We ran DFT (r2SCAN) on a free-standing (100) nanofilm (thickness 0.73 nm) of PtAl (P2$_{1}$3, #198) (6-atomic-layer slab, both sides Al/Pt-terminated and cleaved 0.92 Å above the next Al/Pt plane, top side covered by an ordered N overlayer (4.2 atoms nm⁻²), at 300 K, current parallel to the more conductive in-plane <100> axis) (remark: not checked against measurements; the adsorbed layer is unstable against desorbing as molecules) and found that its ballistic conductance per width is 3.49 G₀/nm, its ballistic conductance per cross-sectional area is 0.370 ×10¹⁵ S/m², its ratio to the bulk's ballistic conductance per area is 1.83, its ratio to the bulk's conductivity (at the same constant relaxation time) is 1.60 and its ratio to the clean film's ballistic conductance (along the same crystal direction) is 0.782.

When a free-standing 1.17 nm thick (111) film of HfN (Fm-3m) (9 atomic layers, both faces Hf-terminated, 300 K, current along [10-1]) is calculated with PBEsol + non-self-consistent spin-orbit coupling on rescaled r2SCAN geometries (remark: not checked against measurements; functionals differ widely on its moments), the ballistic conductance per width (Fermi level shifted by -0.2 eV) is 11.3 G₀/nm, the ballistic conductance per width (Fermi level shifted by -0.1 eV) is 12.3 G₀/nm, the ballistic conductance per width (Fermi level shifted by +0.1 eV) is 11.7 G₀/nm and the ballistic conductance per width (Fermi level shifted by +0.2 eV) is 10.6 G₀/nm.

We ran DFT (r2SCAN) on a free-standing (10$\bar{1}$1) nanofilm (thickness 0.78 nm) of niobium disilicide (P6$_{2}$22, #180) (atomic layers: 20, termination: Si on both faces, as-cut spacing to next Si layer: 0.67 Å, temperature: 300 K, transport direction: [11$\bar{2}$$\bar{3}$]) (remark: not checked against measurements; partly reconstructed from the ideal cut) and found that its ballistic conductance per width (Fermi level shifted by -0.2 eV) is 2.02 G₀/nm, its ballistic conductance per width (Fermi level shifted by -0.1 eV) is 1.33 G₀/nm, its ballistic conductance per width (Fermi level shifted by +0.1 eV) is 2.10 G₀/nm and its ballistic conductance per width (Fermi level shifted by +0.2 eV) is 2.57 G₀/nm.

When a free-standing 5 nm thick (111) film of Au (Fm-3m) (21 atomic layers, 300 K, current along [10-1]) is calculated with DFT (r2SCAN) (remark: not checked against measurements), the ballistic conductance per width (Fermi level shifted by -0.2 eV) is 56.1 G₀/nm, the ballistic conductance per width (Fermi level shifted by -0.1 eV) is 56.8 G₀/nm, the ballistic conductance per width (Fermi level shifted by +0.1 eV) is 58.1 G₀/nm and the ballistic conductance per width (Fermi level shifted by +0.2 eV) is 58.6 G₀/nm.

We ran DFT (r2SCAN) on a free-standing (10$\bar{1}$0) nanofilm (thickness 1.12 nm) of molybdenum monophosphide (P$\bar{6}$m2, #187) ([0001] transport at 300 K, asymmetrically terminated film of 8 atomic planes, P-terminated top side decorated with ordered O adatoms at an areal density of 9.7 nm⁻²) (remark: not checked against measurements) and found that its ballistic conductance per width is 6.54 G₀/nm, its ballistic conductance per cross-sectional area is 0.452 ×10¹⁵ S/m², its ratio to the bulk's ballistic conductance per area is 0.615, its ratio to the bulk's conductivity (at the same constant relaxation time) is 0.326 and its ratio to the clean film's ballistic conductance (along the same crystal direction) is 0.811.

We ran PBEsol on rescaled r2SCAN geometries on a free-standing (100) nanofilm (thickness 1.86 nm) of ScAl (Pm$\bar{3}$m, #221) (11 atomic layers thick, Al-terminated top and bottom, current in the [010] direction at 300 K) (remark: not checked against measurements) and found that its ballistic conductance per width (Fermi level shifted by -0.2 eV) is 10.1 G₀/nm, its ballistic conductance per width (Fermi level shifted by -0.1 eV) is 9.71 G₀/nm, its ballistic conductance per width (Fermi level shifted by +0.1 eV) is 7.82 G₀/nm and its ballistic conductance per width (Fermi level shifted by +0.2 eV) is 8.34 G₀/nm.

We ran PBEsol + non-self-consistent spin-orbit coupling on rescaled r2SCAN geometries on a free-standing (112) nanofilm (thickness 0.23 nm) of Al$_{3}$Hf (I4/mmm, #139) (D0₂₂ structure, 1 atomic layer, 300 K, current along [11$\bar{1}$]) (remark: not checked against measurements; the relaxation wasn't fully converged; functionals differ widely on its moments; run without spin, though it may be magnetic) and found that its ballistic conductance per width (Fermi level shifted by -0.2 eV) is 2.56 G₀/nm, its ballistic conductance per width (Fermi level shifted by -0.1 eV) is 2.96 G₀/nm, its ballistic conductance per width (Fermi level shifted by +0.1 eV) is 3.23 G₀/nm and its ballistic conductance per width (Fermi level shifted by +0.2 eV) is 2.10 G₀/nm.

We ran DFT (r2SCAN) on a free-standing (100) nanofilm (thickness 0.88 nm) of tantalum mononitride (Fm$\bar{3}$m, #225) (4 atomic layers thick, [011] transport direction, T = 300 K) (remark: not checked against measurements) and found that its ballistic conductance per width (Fermi level shifted by -0.2 eV) is 16.5 G₀/nm, its ballistic conductance per width (Fermi level shifted by -0.1 eV) is 16.7 G₀/nm, its ballistic conductance per width (Fermi level shifted by +0.1 eV) is 17.0 G₀/nm and its ballistic conductance per width (Fermi level shifted by +0.2 eV) is 17.0 G₀/nm.

When a free-standing (010) nanofilm (thickness 1.24 nm) of titanium disilicide (Fddd, #70) (at 300 K with current in the [100] direction, ordered oxygen adatoms on the upper surface at 4.9 per nm², 18 atomic planes, both surfaces ending in silicon and cut 0.72 Å above the nearest underlying titanium plane, axes a, b, c in order of increasing length) is calculated with PBEsol on rescaled r2SCAN geometries (remark: not checked against measurements), the ballistic conductance per width is 8.39 G₀/nm, the ballistic conductance per cross-sectional area is 0.528 ×10¹⁵ S/m², the ratio to the bulk's ballistic conductance per area is 0.786, the ratio to the bulk's conductivity (at the same constant relaxation time) is 0.550 and the ratio to the clean film's ballistic conductance (along the same crystal direction) is 0.895.

When a free-standing 3 nm thick (010) film of NiSi (Pnma) (18 atomic layers, with 3.5 H atoms/nm² adsorbed in an ordered layer on the top face, 300 K, current along [001]) is calculated with PBEsol on rescaled r2SCAN geometries (remark: not checked against measurements), the ballistic conductance per width is 13.9 G₀/nm, the ballistic conductance per cross-sectional area is 0.360 ×10¹⁵ S/m², the ratio to the bulk's ballistic conductance per area is 0.704, the ratio to the bulk's conductivity (at the same constant relaxation time) is 0.455 and the ratio to the clean film's ballistic conductance (along the same crystal direction) is 0.848.

We ran DFT (r2SCAN) on a free-standing (100) nanofilm (thickness 1.06 nm) of titanium mononitride (Fm$\bar{3}$m, #225) (5 atomic layers thick, top surface covered by an ordered fluorine overlayer at 5.6 atoms nm⁻², T = 300 K, current ∥ [011]) (remark: not checked against measurements) and found that its ballistic conductance per width (Fermi level shifted by -0.2 eV) is 13.0 G₀/nm, its ballistic conductance per width (Fermi level shifted by -0.1 eV) is 13.7 G₀/nm, its ballistic conductance per width (Fermi level shifted by +0.1 eV) is 16.1 G₀/nm and its ballistic conductance per width (Fermi level shifted by +0.2 eV) is 16.5 G₀/nm.

We ran PBEsol + non-self-consistent spin-orbit coupling on rescaled r2SCAN geometries on a free-standing (111) nanofilm (thickness 3.11 nm) of iridium (Fm$\bar{3}$m, #225) (14 atomic layers thick, top surface covered by an ordered fluorine overlayer at 7.8 atoms nm⁻², T = 300 K, current ∥ [10$\bar{1}$]) (remark: not checked against measurements) and found that its ballistic conductance per width (Fermi level shifted by -0.2 eV) is 54.0 G₀/nm, its ballistic conductance per width (Fermi level shifted by -0.1 eV) is 54.7 G₀/nm, its ballistic conductance per width (Fermi level shifted by +0.1 eV) is 54.4 G₀/nm and its ballistic conductance per width (Fermi level shifted by +0.2 eV) is 53.2 G₀/nm.